DFT results

According to LAK on r²SCAN geometries, InGaZnO4 (R3m) containing 1.4×10²¹ cm⁻³ of As_Ga defects (11.1% of Ga sites) (layered Ga/Zn ordering, periodically repeated neutral impurities of Cs symmetry, r2SCAN lattice of the pure host crystal, spin-orbit coupling not included) (remark: not checked against measurements; another form is close in energy, and other methods may prefer it) has an As p level center in the CB above the VBM of 4.64 eV, a bottom of the As p level in the conduction band (above the valence band edge) of 4.44 eV, a top of the arsenic p level in the conduction band, referenced to the valence band top of 4.95 eV, an As p level filling (conduction band) of 0.0 % and a share on As of the As p level in the conduction band of 34 %.